Q: What does LAK give for Cs2CdPbBr6 in Fm-3m, #225 (+1% biaxial strain in the (001) plane)?
A: The mean electron mass is 0.29 electron masses.